DFT results

compound; symmetry; case; functional; remark; Bader charge of the Fe atom in charge state -1 [e]
Al7BN8; Cm; Fe in an interstitial position, atomically ordered alloy; r2SCAN meta-GGA; this charge state isn't settled; 0.40